At the RPBE//rev-vdW-DF2 level, the reaction TiCp(NH)* + H* → Ti(NH)* + CpH* on N/Ti-terminated TiN(100) (remark: only an estimate, as no saddle converged) shows an E<sub>a</sub> relative to separately adsorbed reactants of 2.45 eV.